Calculated properties

When NdCuIn3 [No. 107] is calculated with MACE-MPA-0 (machine-learned potential), the cell volume per atom is 23.9 A^3/atom. When La4CuAg2In [No. 166] is calculated with BEEF-vdW, the cell volume per atom is 28.5 A^3/atom. When Co5GaC2 [No. 71] ((001)-plane biaxial strain: +1%, cell clamped out of plane) is calculated with PBEsol, the net magnetic moment μ is 0.00 μ_B/atom. We ran PBEsol on Fe2IrRh3Pt3 [No. 8] (under biaxial strain of +1.5% in the (010) plane) (remark: not the ground state) and found that its unit-cell parameter a is 8.567 Å, its b lattice parameter is 3.756 Å, its c lattice constant is 8.156 Å, its crystal density is 15.94 g/cm3, its mean nearest-neighbour distance is 2.667 Å and its shortest Rh–X distance (X in the first shell) is 2.659 Å. When Cr3Ge [Fm-3m] is calculated with r2SCAN (remark: doubtful), the DOS near EF (about ±0.2 eV) is 0.650 states/eV per atom, the Fermi velocity averaged over the Fermi surface is 2.362 10⁵ m/s, the spin polarisation of the electronic states near the Fermi level is -89.93 % and the highest spin magnetic moment among all atomic sites is 3.015 μB. When LiAgPb2Te2F2 [No. 115] is calculated with PET-MAD-S 1.6 (machine-learned potential) (remark: without LO-TO splitting), the ω_max(Γ) is 289 1/cm. When NbTaW4CN5 [No. 6] is calculated with MACE-MPA-0 (machine-learned potential) (remark: without LO-TO splitting), the ω_max(Γ) is 549 1/cm. When Ag2CoSiTe4 [No. 121] ((001)-plane biaxial strain: +2.4%, cell clamped out of plane) is calculated with r2SCAN, the highest spin magnetic moment among all atomic sites is 2.360 μB, the strain energy per atom is 9.779 meV atom⁻¹ and the average in-plane stress (σxx + σyy)/2 (tensile > 0) is 2.188 GPa. We ran r2SCAN on NiSiP2 [No. 115] and found that its ΔHf is -0.32 eV atom⁻¹. We ran GFN1-xTB (tight binding) on Si [No. 206] and found that its calculated Eg is 0.00 eV. When it is measured, the band gap is 0.03 eV (BC8, direct). When HfPdAg [No. 107] (uniaxial [110] strain of +1%) is calculated with BLYP, the DOS near EF (about ±0.2 eV) is 0.398 states/eV per atom and the Fermi velocity averaged over the Fermi surface is 5.186 10⁵ m/s. We ran r2SCAN+rVV10 on LaScAl2O6 [P4/mmm] (at 6 GPa) and found that its orientationally averaged effective hole mass (harmonic average) is 0.842 m_e. We ran r2SCAN on ordered Ga2CS0.5Se0.5 [No. 82] and found that its orientationally averaged effective hole mass (harmonic average) is 0.304 m_e, its GH is 67.54 GPa, its Hill Young's modulus EH is 168.0 GPa, its elastic constant C11 is 174.9 GPa and its elastic constant C12 is 72.11 GPa. We ran HSE06 on Cs2In3I2Br3 [No. 12] and found that its conduction-band effective mass is 0.83 m_e. When Mg3BN3 [No. 123] is calculated with HSE06, the unit-cell parameter a is 3.076 Å, the c lattice constant is 7.859 Å, the crystal density is 2.807 g/cm3, the mean nearest-neighbour distance is 1.747 Å, the shortest N–X distance (X in the first shell) is 1.338 Å and the maximum distance from N to its first-shell neighbors is 2.175 Å. Experiment gives Mg3BN3 (hexagonal, Mg3BN3(I), low-pressure phase, P63/mmc) a density of 2.4 g/cm³ (calculated from lattice parameters). We ran PBEsol on VAu5As [No. 123] (remark: not the ground state) and found that its crystal density is 14.71 g/cm3, its mean nearest-neighbour distance is 2.755 Å, its unit-cell parameter a is 4.080 Å, its c lattice constant is 7.536 Å and its average distance from the Au site to its first coordination shell is 2.890 Å.